ordered K0.5Rb0.5AlS2 (Pm, #6) | SG4 | highest zone-centre vibration of the computed cell 532.0 cm⁻¹